Computed values

Li$_{3}$NiCoMnO$_{6}$ (space group C2) was studied in optB88-vdW (remark: without LO-TO splitting), where its highest-frequency Γ mode without LO–TO splitting equals 576 cm^-1. Within revPBE, cubic trivanadium silicide is found to have a net spin moment of 0.00 μ_B/atom. Experimentally, CuF2 (P21/c) has a formation enthalpy of -543 kJ/mol (298 K). monoclinic CuF2 (space group P21/c) was studied in r2SCAN+D4, where its ΔE$_{f}$ equals -1.83 eV/atom. When AgTe (Pnma) is measured, the band gap is 0.73 eV (orthorhombic). empressite (AgTe) (on the r2SCAN+rVV10 structure) was studied in PBE0, where its calculated minimum direct energy gap equals 1.43 eV. As measured, Mg2SiO4 (Pnma) has a formation enthalpy of -2174.4 kJ/mol (forsterite, 298 K, assessed for consistency with phase equilibria). forsterite (dimagnesium silicate) (space group Pnma) was studied in HSE06+D3, where its ΔE$_{f}$ equals -3.02 eV/atom. Within OFR2, calcium diiodide (space group P$\bar{3}$m1) is found to have a cell volume per atom of 39.9 A^3/atom. sursassite Mn$_{2}$Al$_{3}$Si$_{3}$O$_{11}$(OH)$_{3}$ was studied in rev-vdW-DF2, where its elastic stiffness coefficient c$_{33}$ equals 269 GPa, its elastic stiffness coefficient c$_{44}$ equals 58.8 GPa and its elastic stiffness coefficient c$_{66}$ equals 86.3 GPa. As measured, Zn3P2 (P42/nmc) has a formation enthalpy of -38 kcal/mol, or -0.33 eV/atom (298 K). α-trizinc diphosphide was studied in BLYP, where its ΔE$_{f}$ equals -0.26 eV/atom.